Calculated properties

- bare Ge(100), with buckled dimers (p(2×2)), reaction GaMe3 → GaMe2* + Me* (dissociative adsorption), 1.28 nm² cell: r2SCAN+rVV10 (remark: this method missed its lab check on barriers; no saddle was found; the barrier from the intact adsorbed state is unknown) Ea from the start of the path 0.00 eV
- hydroxylated rutile SnO₂(110) with 4.7 terminal and 4.7 bridging OH groups per nm², reaction O-ZnMe* + H2O → O-Zn(OH)* + CH4 (co-reactant's ligand exchange; following O-H* + ZnMe2 → O-ZnMe* + CH4; the grafted Zn is bonded to one O and one OH of the surface), 1.29 nm² cell: RPBE//r2SCAN+rVV10 (remark: r2SCAN+rVV10 missed its lab check on barriers; sensitive to the slab's thickness) energy barrier measured from the adsorbed state 1.17 eV, ΔE‡ measured from the infinitely separated reactants 0.92 eV
- hydroxylated (010) surface of β-Ga₂O₃ with terminal and bridging OH densities of 5.8 and 5.8 nm⁻², respectively, reaction O-H* + AlCl3 → O-AlCl2* + HCl (first ligand exchange), 1.37 nm² cell: r2SCAN+rVV10 (remark: this method missed its lab check on barriers; a lower path may exist; the saddle may be that of another motion) transition-state energy relative to an intermediate 1.16 eV, ΔE‡ measured from the infinitely separated reactants -2.06 eV, activation energy of the reverse reaction starting from an intermediate 1.08 eV
- non-crystalline SiO₂ bearing 4.1 fluorine atoms per nm², etch step (*O)2SiF2 + COF2(g) → (*O)SiF3 + *OCOF (COF2 breaking the Si-O back bond; once the site has reacted with 1 HF), at the Si that starts bonded to F at 1.56, F at 1.57, O at 1.60 and O at 1.60 Å, whose 1.60 Å bond breaks, 1.45 nm² cell: r2SCAN+rVV10 (remark: this method missed its lab check on barriers; one patch of a glass that a learned potential made; one site of one small amorphous model; the surface is metastable, as it has a lower form) activation energy Ea with respect to the adsorbed reactant state 1.83 eV, transition-state energy minus the sum of the isolated reactant energies 1.36 eV, reverse barrier 2.05 eV, overall Ea (max. rise from any state to a later state) 1.83 eV
- β-Si₃N₄(10-10) with NH₂ and NH coverages of 4.5 and 4.5 nm⁻², etch step (*N)3Si(NH2) + HF(g) + NH3(g) → (*N)3SiF + NH3(g) + NH3(g) (HF replacing NH2, with NH3 as the proton's relay), 1.32 nm² cell: HSE06-D3(BJ)//r2SCAN+rVV10 with a ωB97M-V cluster correction (remark: r2SCAN+rVV10 missed its lab check on barriers) activation energy Ea with respect to the adsorbed reactant state 0.77 eV
- hydroxylated α-Al₂O₃(0001) surface with 15.3 nm⁻² of bridging OH, reaction O-H* + SnMe4 → O-SnMe3* + CH4 (first ligand exchange), 1.37 nm² cell: RPBE//r2SCAN+rVV10 (remark: r2SCAN+rVV10 missed its lab check on barriers) reaction barrier with respect to the adsorbed initial state 2.51 eV, energy of the activated complex with the isolated reactants taken as zero 2.82 eV, reverse activation energy relative to the adsorbed products 2.65 eV, overall barrier for reaction and desorption, taken as the largest uphill energy difference from any earlier to any later state 2.82 eV
- amorphous Si₂N₂O with NH₂, OH and NH surface densities of 1.7, 3.4 and 3.4 nm⁻², respectively, etch step (*O)Si(OH)3 + H2O(g) → *OH + Si(OH)4(g) (H2O breaking the last Si-O back bond; once the site has reacted with 2 H2O), at the Si that starts bonded to O at 1.62, O at 1.62, O at 1.63 and O at 1.63 Å, whose 1.62 Å bond breaks, 1.18 nm² cell: r2SCAN+rVV10 (remark: this method missed its lab check on barriers; its edge-sharing tetrahedra may be unusually reactive; one patch of a glass that a learned potential made; one site of one small amorphous model; the surface is metastable, as it has a lower form) activation energy Ea with respect to the adsorbed reactant state 1.50 eV, transition-state energy minus the sum of the isolated reactant energies 0.89 eV, reverse activation energy relative to the adsorbed products 1.10 eV
- Br-terminated Si(111) (one Br per surface Si atom), etch step (*Si)3SiBr + HF(g) → (*Si)2SiBrF + *SiH (HF breaking the Si-Si back bond), 1.15 nm² cell: rev-vdW-DF2//r2SCAN+rVV10 (remark: r2SCAN+rVV10 missed its lab check on barriers; a higher saddle may lie on the way; other bonds change too) activation energy Ea with respect to the adsorbed reactant state 2.49 eV, transition-state energy minus the sum of the isolated reactant energies 2.32 eV